We ran r2SCAN on the (101) anatase hafnia surface and found that its ionization energy is 7.48 eV. When the (01-12) AuGaO2 surface [#166] is calculated with r2SCAN, the ionization energy is 4.92 eV. We ran r2SCAN on the (010) surface of RbB2PO6 [Pna21] and found that its ionization energy is 6.32 eV. We ran r2SCAN on the (001) ZnSi5As2 surface [#115] and found that its ionization energy is 4.38 eV. We ran r2SCAN+rVV10 on the (10-10) surface of wurtzite BeO [P63mc] and found that its ionization energy is 7.38 eV. We ran r2SCAN on the (010) surface of TbNbO4 [C2/c] (remark: 4f levels left out) and found that its ionization energy is 7.72 eV. We ran r2SCAN on the (0001) surface of Tl3InSb2Te2Se4 [P-3m1] and found that its ionization energy is 3.73 eV. We ran r2SCAN+rVV10 on the (0001) surface of brucite (magnesium dihydroxide) and found that its ionization energy is 4.73 eV. We ran r2SCAN on the (11-20) CaZn2OS2 surface [#156] and found that its ionization energy is 5.71 eV. When the (20-1) surface of monoclinic Lu2O3 [C2/m] is calculated with r2SCAN, the ionization energy is 6.51 eV. When the (0001) lead metaniobate surface [#163] is calculated with r2SCAN, the ionization energy is 5.92 eV. When the (100) thallium arsenic selenide surface [#198] is calculated with r2SCAN+rVV10, the ionization energy is 4.52 eV. When the (110) LiCuPo surface [#216] is calculated with r2SCAN, the ionization energy is 4.00 eV. When the (110) MnTiGeO5 surface [#2] is calculated with r2SCAN+U, the ionization energy is 6.56 eV. When the (100) Au3TaTe4 surface [#215] is calculated with r2SCAN+rVV10, the ionization energy is 4.52 eV. When the (130) surface of Zn3V2O8 [Cmce] is calculated with r2SCAN, the ionization energy is 7.93 eV. When the (130) BaCuScS3 surface [#63] is calculated with r2SCAN, the ionization energy is 4.03 eV. When the (100) Ag2CdSiTe2Se2 surface [#5] is calculated with r2SCAN+rVV10, the ionization energy is 5.00 eV. When the (110) Be2GeO4 surface [#122] is calculated with r2SCAN, the ionization energy is 8.84 eV. When the (001) PdTi3O7 surface [#11] is calculated with r2SCAN, the ionization energy is 6.24 eV. We ran r2SCAN+rVV10 on the (010) Sn(OH)N surface [#36] and found that its ionization energy is 4.77 eV. We ran r2SCAN+rVV10 on the (001) surface of alpha-PbF2 [Pnma] and found that its ionization energy is 6.49 eV. When the (0001) Al6TeO12 surface [#148] is calculated with r2SCAN, the ionization energy is 7.15 eV. We ran r2SCAN on the (31-2) NaY2Mg2AsS4 surface [#12] and found that its ionization energy is 4.59 eV.